DFT results

| formula | space group | functional | static refractive index n(0) | ε_∞ | 589 nm refractive index | birefringence in the long-wavelength limit | 589 nm birefringence | Abbe's number |
|---|---|---|---|---|---|---|---|---|
| C19H13ClN2 | P-1 | r2SCAN+rVV10 shifted to the HSE06 gap | 1.92 | 3.68 | 2.02 | 0.590 | 0.718 | 11 |
| ordered Ba1.5Sr0.5BeO3 | No. 164 | r2SCAN shifted to the HSE06 gap | 1.83 | 3.33 | 1.86 | 0.047 | 0.054 | 33 |